| crystal | space group | system | functional | remark | result |
|---|---|---|---|---|---|
| SnSi₇C₂Ge₆ | Cm | - | DFT-PBEsol | - | cell parameter a 6.529 angstrom; cell length b 3.777 angstrom; lattice parameter c 24.89 angstrom |
| 1T-HfTe₂ | P3̄m1 | - | r2SCAN+D3(BJ) | - | density of states N(E) averaged over approximately EF ± 0.4 eV 0.195 states/eV per atom |
| Bi₃InTe₄ | I4/mmm | (100) face, slab thickness = 16.0 Å | HSE03 | doubtful | density of states N(E) averaged over approximately EF ± 0.2 eV 0.409 states/eV per atom |
| Pt2Pd2Ni5 | C2/m | (100) surface, 15.6 Å film | N12 | - | magnetization M 0.50 μB/atom |
| AlIn₃Sb₄ | I4̄2m | - | DFT (LDA) | - | theoretical energy gap between occupied and unoccupied states 0.000 eV |
| Zn₂Ir₃Y₃Mg | Amm2 | (010) face, slab thickness = 6.1 Å | HSE12s | doubtful: it includes the strain energy of another functional's geometry | surface energy 1.46 J/m^2 |
| AgNCO | P21/m | Ni substituting for Ag, 1 in 8 | rVV10 | - | ΔE_sub 0.60 eV |
| YNa₃Cl₆ | R3̄ | - | DFT-r2SCAN | doubtful | electron effective mass m* 3.05 m0 |